Simulation summary

TbMnAsTe [Pmmn], (001) surface | r2SCAN+rVV10 (remark: 4f levels left out) | IP 5.54 eV
K2GeH6 [Fm-3m], (211) surface | r2SCAN meta-GGA | IP 4.22 eV